Formula  System  Method  Remark  Quadrupole coupling C_Q of ¹⁷O [MHz]
reduced-density amorphous InGaZnO4 (ρ = 5.24 g cm⁻³)  O atom (bonded to 2 In and 1 Zn; 3.86 Å from the defect) at interstitial H (charge -1; as H on metal; nearest metals In at 1.8 Å, In at 1.9 Å, Zn at 2.8 Å, Zn at 3.0 Å and Zn at 3.3 Å)  HSE06 on r²SCAN geometries  such values missed their lab check; a learned potential made the glass; usually not the lowest form at this charge; includes a lasting rearrangement of the glass  5.23